First-principles data

| Formula | Symmetry | Case | Method | Remark | Result |
|---|---|---|---|---|---|
| step Ir(C8H12)* → Ir* + C8H12* on Ir(100) | - | cod: 1,5-cyclooctadiene | harmonic transition-state theory on r²SCAN+rVV10//rev-vdW-DF2 | the same calculation in rev-vdW-DF2 missed its lab check on barriers; a much lower path may exist; no saddle was found on the path | log10 of the forward rate constant in s⁻¹ (200 °C) -1.9; log10 of the forward rate constant in s⁻¹ (300 °C) 0.8; log10 of the forward rate constant in s⁻¹ (400 °C) 2.7; log10 of the backward rate constant in s⁻¹ (300 °C, per site at unit coverages) 4.7 |
| TaN | P-62m | vacancy-assisted Be migration, on the Ta sublattice, in a pair with one Ta vacancy | r2SCAN | - | Bader charge of Be (in the lowest state) 1.74 e; magnetic moment of Be (in the lowest state) 0 μB; relaxation volume (in the lowest state) -4.2 Å³; shortest Be-N distance (in the lowest state) 1.63 Å |
| bond-breaking step that turns adsorbed CH3F into adsorbed CH3 plus fluorine adatom on Co/Si-terminated CoSi2(110) | - | - | harmonic transition-state theory on r²SCAN+rVV10//rev-vdW-DF2 | the same calculation in rev-vdW-DF2 missed its lab check on barriers | log10 of the forward rate constant in s⁻¹ (200 °C) 3.8; log10 of the forward rate constant in s⁻¹ (300 °C) 5.3; log10 of the forward rate constant in s⁻¹ (400 °C) 6.4; log10 of the backward rate constant in s⁻¹ (300 °C, per site at unit coverages) -11.3; log10 of the reaction probability per collision from the gas (300 °C) -6.2 |
| β-Si3N4(0001) terminated with 6.0 NH2 and 6.0 NH groups per nm² | - | reaction N-AlCl2* + NH3 + NH3 → N-AlCl(NH2)* + NH3·HCl (co-reactant's ligand exchange; following N-H* + AlCl3 → N-AlCl2* + HCl; the grafted Al is bonded to one N and two NH2 of the surface), 1.50 nm² surface cell | ωB97M-V//r²SCAN+rVV10 | r2SCAN+rVV10 missed its lab check on barriers; other bonds change too; the saddle covers only part of the step | activation barrier (from an intermediate) 0.59 eV; transition-state energy (relative to the separated reactants) -0.34 eV; reverse barrier (from an intermediate) 0.61 eV |
| MgO | Fm-3m | B on Mg's site next to Ti on Mg's site, charge +2, spin 1/2, about C1 symmetry | DD-PBE0 on HSE06 geometries | - | net spin on all the B atoms 0.00 electrons; net spin on all the Mg atoms 0.01 electrons; net spin on all the O atoms 0.09 electrons; net spin on all the Ti atoms 0.90 electrons |
| threefold-coordinated Ga atom with one dangling bond and three N neighbours, near the interface between SiO2 and the polar faces of GaN | - | 0.7 Å into the GaN from interface 1, the Ga face, (0001), of GaN against SiO2, total charge 0, reaction: among the atoms of Ga-H + HF, a step that breaks Ga-H and F-H and forms Ga-F, Ga-H and H-H | r²SCAN+rVV10 | one path at one site in one model; a more direct path may be much lower; an end point may not be fully relaxed; the path dips below its start; not checked against measurements | forward barrier 0.18 eV |
| monoclinic HfO2 | P2_1/c | complex of an Y-on-Hf substitution and interstitial H, total magnetic moment 1 μB for q = -1 and 0 μB for q = -2, metastable configuration at q = -2 | HISS | one charge is never the lowest (negative U); a lower electronic state was found; the pair isn't bound at some charges; the host also self-traps holes; such values missed their lab check | vertical emission energy if radiative (hole capture at charge -2) 5.65 eV |
| amorphous indium gallium zinc oxide with an atomic ratio of In:Ga:Zn = 1:4:1 | - | O atom (bonded to 1 In, 2 Ga and 1 Zn; 3.18 Å from the defect) at an O vacancy (charge 0; the missing O was bonded to 3 Ga; nearest metals Ga at 1.4 Å, Ga at 1.7 Å, Ga at 2.0 Å, Ga at 3.3 Å and Ga at 3.7 Å) | r2SCAN | such values missed their lab check; a learned potential made the glass; includes a lasting rearrangement of the glass | quadrupole coupling C_Q of ¹⁷O -2.59 MHz; field-gradient asymmetry η 0.86 |
| amorphous Nb2O5 | - | reaction Nb-O + H2S → Nb-SH + H-O of one molecule with one Nb-O bond, at one 2.01 Å bond picked as typical, with the attacked Nb bonded to 5 O, and the leaving O to 2 Nb at an angle of 141° to the bond | r²SCAN on r²SCAN+rVV10 geometries | barely checked against measurements; a learned potential made the glass; other bonds change too; probably about 0.2 eV too low, to judge by coupled cluster on molecules; the search is unsure in glasses with a metal; includes the molecule's move from another atom, where it may react more easily; the attacked bond doesn't fully break | activation barrier (from the molecule's lowest state beside the bond) 1.03 eV |
| the reaction Al(N(CH3)2)(Cp)* → Al(Cp)* + N(CH3)2* on Al-terminated Ni2Al3(10-11) | - | - | rev-vdW-DF2 | this method puts whole depositions too far uphill | reaction energy (each species adsorbed separately) 0.00 eV |
| 6-atom rhenium nucleus on the clean GaN(10-10) surface | - | lowest-energy structure found, unreacted with the surface | rev-vdW-DF2 | the same calculation in r2SCAN+rVV10 missed its lab check; a larger cell may hold a lower, longer shape; rests on an intact structure that is metastable against reacting with the surface; the flat form isn't level | binding energy per atom against isolated adatoms (positive if bound) 2.08 eV; energy to detach one atom as an isolated adatom 3.55 eV; energy per atom relative to the bulk metal 2.32 eV; binding energy per atom against free atoms (positive if bound) 5.76 eV; energy to split into adsorbed clusters of 4 and 2 atoms 3.83 eV; energy to split into adsorbed clusters of 3 and 3 atoms 4.82 eV |
| clean (110)-oriented In0.5Ga0.5As surface | - | surface In atom (bonded to 3 As, and to I of the adsorbate; 0.3 Å below the adsorbate-free surface's top heavy atom) beside reacted SiH2I2 (split into H2ISi (on As) and I (on In)), surface coverage 0.69 nm⁻² | HSE06 ΔSCF on r²SCAN+rVV10 geometries | its lab check passed, but had no case like this; the alloy is an ordered stand-in; other products may be lower | core-level In 3d5/2 binding-energy shift (relative to the substrate's own line) 0.23 eV |
| a free-standing (011) film of 8 cation layers cut from polar orthorhombic (Pca21) Hf0.5Zr0.5O2 | - | polar axis c, Hf and Zr in alternate planes, 1×2 cell, with 3 × (OH⁻ added on the positive face and H⁺ added on the negative face) per 75 Å² cell | one-shot HSE06 on r²SCAN+rVV10 orbitals and geometries | not checked against measurements; includes the effect of the field from its faces' net charge; it may have no barrier to the lower form; only metastable | excess energy per surface area (mean of both faces, relative to the crystal and free H2O at 0 K) 0.928 J/m²; energy relative to the bulk monoclinic (P21/c) phase and free H2O at 0 K 337.5 meV per cation |
| unsupported (100) nanosheet comprising 6 cationic layers of orthorhombic Pca21-ZrO2 | - | Be-doped in the second cation plane, 1 Zr replaced and 1 O removed per 1×2 cell of 51 Å², no adsorbates, polar axis c | LDA on r²SCAN+rVV10 geometries | not checked against measurements | solution energy (taking up wurtzite BeO and giving off monoclinic ZrO2) 1.374 eV per Be; change on doping in the vacuum-level step (face near the dopants minus far face) 0.22 eV |
| non-crystalline Ta2O5 | - | reaction Ta-O + HCl → Ta-Cl + H-O of one molecule with one Ta-O bond, averaged over 3 representative bonds | rev-vdW-DF2 on r²SCAN+rVV10 geometries | the same calculation in r2SCAN+rVV10 missed its lab check on reaction energies; a learned potential made the glass; the search is unsure in glasses with a metal; many such bonds gave no path; at some sites the attacked bond doesn't fully break | reaction energy (from the free gas and the empty glass, negative if favourable) 1.27 eV |
| amorphous indium gallium zinc oxide with an atomic ratio of In:Ga:Zn = 1:2:1 | - | O atom (bonded to 1 In, 1 Ga and 1 Zn at 1.84 to 2.14 Å), quenched structure 7, no defects | r²SCAN with semicore states | such values missed their lab check; a learned potential made the glass | quadrupole coupling C_Q of ¹⁷O 4.63 MHz |
| additional magnesium atom in the amorphous Ta3N5 matrix | - | Fermi energy at midgap | PBEsol on r²SCAN geometries | not checked against measurements; a learned potential made the glass | most stable charge state 2 e |
| ordered Mg0.125Zn0.875Se | F-43m | Sc-on-Mg substitution, alloy with an ordered atomic arrangement | DD-RSH-CAM | a further charge may be stable; this method missed its lab check | highest stable charge 1 e; lowest stable charge 0.00 e |
| aqueous redox pair [Cu(C8H4O4)(H2O)5] / [Cu(C8H4O4)(H2O)2]⁻ + 3 H2O | - | ligand, in any protonation state: phthalate | ωB97M-V/C-PCM//B3LYP-D4 with no outer waters and a literature proton hydration energy | the same calculation in ωB97M-V/SMD missed its lab check | standard reduction potential vs SHE 0.24 V |
| amorphous In-Ga mixed oxide with a molar In-to-Ga ratio of 1:5 | - | Ga atom (bonded to 5 O at 1.88 to 2.00 Å) (the higher in coupling of 2 such), quenched structure 4, no defects | r²SCAN with semicore states | such values missed their lab check; a learned potential made the glass | quadrupole coupling C_Q of ⁷¹Ga 9.5 MHz |
| dangling bond on a Ge atom back-bonded to three O atoms near the interface between nitrided GeO2 and Ge(001) | - | 5.1 Å into the amorphous GeO2 from interface 1, total charge 0, reaction: Ge• + H2O → Ge-OH + H | HISS | one path at one site in one model; the released atom ends up bonded, not free; an end point may not be fully relaxed; not checked against measurements | energy of the initial state relative to the neutral dangling bond alone and H2O in the gas -0.15 eV |
| diffusion of the interstitial N along the coincidence interface of Si-terminated NiSi2(111) with Ta-terminated WC-type TaN(0001) | - | near-coincidence 7:12 cell, rotated through 10.9°, TaN layer under -1% and -1% in-plane strain | r2SCAN | this method missed its lab check; an idealized interface | migration barrier (along [-101]) 1.92 eV; migration barrier (along [1-21]) 1.92 eV; migration barrier in the easiest direction minus the bulk's 1.50 eV; migration barrier in the easiest direction minus the bulk's, plus the segregation energy -0.81 eV |
| missing O atom with F added, near the boundary of amorphous La2O3 on amorphous SiO2 | - | 0.5 angstroms inside the La2O3 (amorphous) from interface 1 | r2SCAN | one site in one model; shallow levels aren't counted; includes a wider rearrangement of the stack | stable charge with the Fermi level at the VBM of amorphous La2O3 1 e; stable charge with the Fermi level at the CBM of amorphous La2O3 -1 e |
| reactant complex (RC) of the silylation ScBr3(g) + SiHCl3(g) → Sc(SiCl3)Br2(g) + HBr(g) | - | multiplicity = 1 | ωB97X-D3(BJ) | - | H-Br distance (bond that the reaction forms) 3.14 Å; H-Br Mayer bond order (bond that the reaction forms) 0.00 |